Formula  Case  Functional  Remark  Short lattice constant of the pseudocubic cell [Å]  Intermediate pseudo-cubic cell parameter [Å]  Longest edge of the pseudocubic cell [Å]
tetragonal (P42/nmc) HfO2 with uncompensated vacancies on 6.25% of the O sites  stress-free, Hf32O60 cell  r2SCAN meta-GGA  not checked against measurements; the tetragonal cell is distorted, and is tetragonal only on average  5.058  5.058  5.175
antipolar orthorhombic (Pbca) HfO2  clamped to the polar phase's (001) plane at -3% biaxial strain, in its own lowest orientation  DFT-LDA  not checked against measurements  4.828  5.027  5.219
(La, Nb) co-doped monoclinic ZrO$_{2}$ (P21/c) with 6.25% La and 6.25% Nb on the cation sites  0 GPa, Zr$_{28}$La$_{2}$Nb$_{2}$O$_{64}$ quasirandom supercell, single configuration  r2SCAN+rVV10  not checked against measurements  5.154  5.264  5.298
Hf$_{0.5}$Zr$_{0.5}$O$_{2}$ in the tetragonal P42/nmc phase with 6.25% germanium substitution on the cation sublattice  -2% biaxial strain relative to the polar phase's (111) plane, lowest-energy orientation for this phase, one Hf$_{15}$Zr$_{15}$Ge$_{2}$O$_{64}$ SQS cell  r2SCAN meta-GGA  not checked against measurements; the tetragonal cell is distorted, and is tetragonal only on average  5.062  5.069  5.236
antipolar orthorhombic (Pbca) Hf0.5Zr0.5O2 with Ce on 3.12% of the cation sites  stress-free, one quasi-random Zr16Hf15CeO64 cell  DFT (PBEsol)  -  5.022  5.072  5.242
B-doped antipolar orthorhombic Pbca HfO$_{2}$ with 12.5% B on the cation sites and 3.12% charge-compensating O vacancies on the O sites  0 GPa, Hf$_{28}$B$_{4}$O$_{62}$ quasirandom supercell, single configuration  r2SCAN meta-GGA  not checked against measurements  5.017  5.082  5.199
m-phase Hf$_{0.5}$Zr$_{0.5}$O$_{2}$ (P21/c), Ca dopant at 3.12% of cation sites, O vacancies at 1.56% (charge-compensating) and 1.56% (uncompensated) of O sites  0 GPa, Zr$_{16}$Hf$_{15}$CaO$_{62}$ quasirandom supercell, single configuration  r2SCAN+rVV10  not checked against measurements  5.119  5.207  5.286
gadolinium-doped tetragonal ZrO$_{2}$ (space group P42/nmc) with Gd on 6.25% of its cation sites and compensating vacancies on 1.56% of its O sites  -2% biaxial strain relative to the polar phase's (111) plane, lowest-energy orientation for this phase, one Zr$_{30}$Gd$_{2}$O$_{63}$ SQS cell  DFT-LDA  not checked against measurements  5.026  5.040  5.099
P21/c Hf$_{0.5}$Zr$_{0.5}$O$_{2}$ co-doped with 12.5% Al and 6.25% Si on the cation sublattice, charge-compensated by vacancies on 3.12% of O sites  0 GPa, Hf$_{13}$Zr$_{13}$Al$_{4}$Si$_{2}$O$_{62}$ quasirandom supercell, single configuration  DFT (PBEsol)  not checked against measurements  5.083  5.107  5.308
antipolar orthorhombic (Pbca) Hf0.5Zr0.5O2 with Mg on 3.12% of the cation sites and compensating vacancies on 1.56% of the O sites  clamped to the polar phase's (001) plane at -3% biaxial strain, in its own lowest orientation, one quasi-random Zr16Hf15MgO63 cell  r2SCAN meta-GGA  not checked against measurements  4.898  5.100  5.292
12.5 cat.% Y + 6.25 cat.% Ce co-doped tetragonal ZrO$_{2}$ (P42/nmc) with compensating O vacancies on 3.12% of O sites  0 GPa, Zr$_{26}$Y$_{4}$Ce$_{2}$O$_{62}$ quasirandom supercell, single configuration  DFT-LDA  -  5.086  5.101  5.107
ZrO$_{2}$ in the tetragonal P42/nmc phase with 6.25% silicon substitution on the cation sublattice  0 GPa, Zr$_{30}$Si$_{2}$O$_{64}$ quasirandom supercell, single configuration  DFT (PBEsol)  not checked against measurements  5.051  5.059  5.187
antipolar orthorhombic (Pbca) ZrO2 with Ce on 6.25% of the cation sites  clamped to the polar phase's (111) plane at -3% biaxial strain, in its own lowest orientation, one quasi-random Zr30Ce2O64 cell  r2SCAN+rVV10  not checked against measurements  5.018  5.054  5.217
6.25 cat.% Y + 3.12 cat.% Si co-doped tetragonal HfO$_{2}$ (P42/nmc) with compensating O vacancies on 1.56% of O sites  0 GPa, Hf$_{29}$Y$_{2}$SiO$_{63}$ quasirandom supercell, single configuration  r2SCAN meta-GGA  not checked against measurements; the tetragonal cell is distorted, and is tetragonal only on average; the atoms moved further after the cell was relaxed, which leaves some stress  5.078  5.078  5.171
monoclinic (P21/c) ZrO2 with Gd on 3.12% of the cation sites and Ta on 3.12% of the cation sites  stress-free, one quasi-random Zr30GdTaO64 cell  r2SCAN meta-GGA  not checked against measurements  5.159  5.231  5.333
(Ga, V) co-doped monoclinic ZrO$_{2}$ (P21/c) with 6.25% Ga and 6.25% V on the cation sites  0 GPa, Zr$_{28}$Ga$_{2}$V$_{2}$O$_{64}$ quasirandom supercell, single configuration  r2SCAN meta-GGA  not checked against measurements  5.126  5.150  5.367
monoclinic (P21/c) Hf0.5Zr0.5O2 with Lu on 6.25% of the cation sites and Ta on 6.25% of the cation sites  stress-free, one quasi-random Hf14Zr14Lu2Ta2O64 cell  DFT (PBEsol)  not checked against measurements  5.115  5.194  5.284
gadolinium-doped Hf$_{0.5}$Zr$_{0.5}$O$_{2}$, monoclinic P21/c polymorph, 6.25% cation-site substitution, 1.56% of O sites vacant as compensation  +2% biaxial strain relative to the polar phase's (111) plane, lowest-energy orientation for this phase, one Hf$_{15}$Zr$_{15}$Gd$_{2}$O$_{63}$ SQS cell  r2SCAN meta-GGA  not checked against measurements  5.005  5.163  5.339
manganese-doped tetragonal Hf$_{0.5}$Zr$_{0.5}$O$_{2}$ (space group P42/nmc) with Mn on 6.25% of its cation sites and compensating vacancies on 3.12% of its O sites  0 GPa, Hf$_{15}$Zr$_{15}$Mn$_{2}$O$_{62}$ quasirandom supercell, single configuration  r2SCAN+rVV10  not checked against measurements  5.071  5.073  5.157
Ge-doped monoclinic ZrO$_{2}$ (P21/c) with 6.25% of cation sites substituted  0 GPa, Zr$_{30}$Ge$_{2}$O$_{64}$ quasirandom supercell, single configuration  HSE06 hybrid DFT  not checked against measurements  5.132  5.145  5.354
(In, Ta) co-doped monoclinic ZrO$_{2}$ (P21/c) with 12.5% In and 12.5% Ta on the cation sites  0 GPa, Zr$_{24}$In$_{4}$Ta$_{4}$O$_{64}$ quasirandom supercell, single configuration  HSE06 hybrid DFT  not checked against measurements  5.137  5.175  5.327
monoclinic (P21/c) Hf0.5Zr0.5O2 with Ga on 6.25% of the cation sites and compensating vacancies on 1.56% of the O sites  clamped to the polar phase's (111) plane at +3% biaxial strain, in its own lowest orientation, one quasi-random Hf15Zr15Ga2O63 cell  DFT (PBEsol)  not checked against measurements  4.969  5.141  5.305
tetragonal (P42/nmc) ZrO2 with Sm on 18.8% of the cation sites and compensating vacancies on 4.69% of the O sites  stress-free, one quasi-random Zr26Sm6O61 cell  HSE06 hybrid DFT  not checked against measurements; the tetragonal cell is distorted, and is tetragonal only on average; nearer to cubic than to tetragonal  5.169  5.176  5.182
tetragonal (P42/nmc) Hf0.5Zr0.5O2 with Sn on 6.25% of the cation sites and uncompensated vacancies on 3.12% of the O sites  stress-free, one quasi-random Hf15Zr15Sn2O62 cell  r2SCAN+rVV10  not checked against measurements  5.073  5.075  5.194
monoclinic (P21/c) Hf0.5Zr0.5O2 with uncompensated vacancies on 3.12% of the O sites  clamped to the polar phase's (001) plane at +2% biaxial strain, in its own lowest orientation, one quasi-random Hf16Zr16O62 cell  DFT-LDA  not checked against measurements  5.080  5.098  5.299
samarium-doped tetragonal HfO$_{2}$ (space group P42/nmc) with Sm on 18.8% of its cation sites and compensating vacancies on 4.69% of its O sites  0 GPa, Hf$_{26}$Sm$_{6}$O$_{61}$ quasirandom supercell, single configuration  DFT-LDA  not checked against measurements; the tetragonal cell is distorted, and is tetragonal only on average; nearer to cubic than to tetragonal  5.092  5.093  5.095
polar orthorhombic (Pca21) ZrO$_{2}$ with Sr on 3.12% of the cation sites and compensating vacancies on 1.56% of the O sites  -1% biaxial strain relative to the polar phase's (111) plane, lowest-energy orientation for this phase, one Zr$_{31}$SrO$_{63}$ SQS cell  DFT-LDA  not checked against measurements  5.004  5.036  5.201
Al-doped antipolar orthorhombic Pbca Hf$_{0.5}$Zr$_{0.5}$O$_{2}$ with 6.25% Al on the cation sites and 1.56% charge-compensating O vacancies on the O sites  -1% biaxial strain relative to the polar phase's (001) plane, lowest-energy orientation for this phase, one Hf$_{15}$Zr$_{15}$Al$_{2}$O$_{63}$ SQS cell  r2SCAN meta-GGA  not checked against measurements  4.980  5.089  5.208
Ti-doped monoclinic ZrO$_{2}$ (P21/c) with 6.25% of cation sites substituted  0% biaxial strain relative to the polar phase's (001) plane, lowest-energy orientation for this phase, one Zr$_{30}$Ti$_{2}$O$_{64}$ SQS cell  r2SCAN+rVV10  not checked against measurements  5.040  5.252  5.264
yttrium-doped tetragonal ZrO$_{2}$ (space group P42/nmc) with Y on 6.25% of its cation sites and compensating vacancies on 1.56% of its O sites  -2% biaxial strain relative to the polar phase's (111) plane, lowest-energy orientation for this phase, one Zr$_{30}$Y$_{2}$O$_{63}$ SQS cell  r2SCAN+rVV10  not checked against measurements  5.077  5.087  5.192
monoclinic ZrO$_{2}$ of space group P21/c doped with Ga at a 6.25% cation-site fraction and F at a 3.12% anion-site fraction  0 GPa, Zr$_{30}$Ga$_{2}$O$_{62}$F$_{2}$ quasirandom supercell, single configuration  r2SCAN+rVV10  not checked against measurements  5.136  5.180  5.335
scandium-doped Hf$_{0.5}$Zr$_{0.5}$O$_{2}$, monoclinic P21/c polymorph, 6.25% cation-site substitution, 1.56% of O sites vacant as compensation  +3% biaxial strain relative to the polar phase's (111) plane, lowest-energy orientation for this phase, one Hf$_{15}$Zr$_{15}$Sc$_{2}$O$_{63}$ SQS cell  DFT (PBEsol)  not checked against measurements  4.972  5.140  5.328